DFT results

r2SCAN+rVV10 gives scandium aluminate perovskite [Pnma, orthorhombic] (partner: Ni(111)) a work of adhesion to Ni(111) by r2SCAN+rVV10 of 1.29 J/m², a wetting ratio with Ni(111) by r2SCAN+rVV10 of 0.26 and an energy of the interface with Ni(111) by r2SCAN+rVV10 of 3.46 J/m².